Computed values

We ran DFT (PBE) on ordered In₁.₅Ga₀.₅O₃ in R3, no. 146 (remark: doubtful: it includes the strain energy of another functional's geometry) and found that its In₂O₃–Ga₂O₃ mixing energy (R3̄c endmembers as reference) is 20.08 meV/atom.